Simulation summary

1. reaction CH3OH* + F* → CH3O* + HF* on the W(110) surface: harmonic transition-state theory on RPBE//rev-vdW-DF2 300 °C reverse rate constant per site at unit coverages, log10(k/s⁻¹) 10.0
2. SiH3OC(CH3)(CHC(CH3)(O))(ads) → SiH2OC(CH3)(CHC(CH3)(O))(ads) + H(ads) on Ir(111): harmonic transition-state theory on optB88-vdW//rev-vdW-DF2 (remark: the same calculation in rev-vdW-DF2 missed its lab check on barriers; a pose with a barely broken bond is lower; the barrier may be far too high, as the path may not begin at the reactant's lowest pose; it probably has a faster way to split; no saddle was found on the path; further bonds break past the saddle) 300 °C reverse rate constant per site at unit coverages, log10(k/s⁻¹) -4.6